Formula & System & Method & Remark & Mean ICOHP in the starting surface of the germanium–germanium back bonds that remain intact, surface Ge subsequently bonded to 1 added Br [eV] & ICOHP_avg,after of retained Ge–Ge back bonds for surface Ge coordinated by 1 added Br [eV] \\
\hline
initially bare Ge(100), with buckled dimers (p(2×2)), after adsorbing 1.6 Br per nm² & 1.28 nm² cell & r2SCAN+rVV10 & from a provisional projection & -4.86 & -4.89 \\